Within r²SCAN+rVV10, rhombohedral Rb3Cu3P2 (No. 166) is found to have a mean atoms-in-molecules (AIM) charge on Rb of 0.74 e, a mean atoms-in-molecules (AIM) charge on Cu of 0.00 e and a mean atoms-in-molecules (AIM) charge on P of -1.11 e.